crystal	space group	case	theory	result
Zn<sub>x</sub>Mn<sub>1−x</sub>V<sub>2</sub>O<sub>4</sub> (x = 0.75)	I4<sub>1</sub>/a	randomly mixed alloy	r2SCAN+U	heat of mixing 1.0 meV/atom; regular solution parameter Ω 0.039 eV per shared site; ρ<sub>calc</sub> 5.05 g/cm^3; relative excess volume V^E/V<sub>Vegard</sub> 0.0 %
RuSi2	Cmce	(001) surface, ending in half a plane of Si over Ru	DFT-r2SCAN	workfunction 4.5 eV
CrTa<sub>3</sub>(PO<sub>4</sub>)<sub>6</sub>	R3	-	r2SCAN+U	cell volume per atom 14 Å³/atom
ZnRh2Se4	Fd-3m	Se vacancy	DFT-HSE06	E(-1/-2) - E<sub>VBM</sub> 1.32 eV; E<sub>CBM</sub> - E(-1/-2) 0.01 eV
Ba<sub>3</sub>Sc<sub>2</sub>Ge<sub>4</sub>O<sub>14</sub>(11-1) surface	C2	terminated by O (out of BaO) over BaGeO and, on the other side, terminated by O over Ba (out of BaO) and O	DFT-r2SCAN	mean E<sub>surf</sub> 0.91 J/m²; isotropic part of the mean tensile surface stress 0.3 N/m
MgAl<sub>2</sub>SiN<sub>4</sub>	I-42m	N vacancy, optimal growth conditions for forming the defect	r2SCAN with HSE06 band edges	formation energy with the Fermi level at midgap 1.69 eV
ordered Ga<sub>0.25</sub>Al<sub>0.75</sub>N	Cm	N-on-Ga antisite	DFT-HSE06	E(-1/-2) - E<sub>VBM</sub> 3.64 eV; E<sub>CBM</sub> - E(-1/-2) 1.25 eV; E(-2/-3) - E<sub>VBM</sub> 3.90 eV; E<sub>CBM</sub> - E(-2/-3) 0.99 eV
perovskite YTiO<sub>3</sub>(001) surface	Pnma	terminated by 2 O over O, from the bulk band edges	DFT-r2SCAN	electron affinity 2.7 eV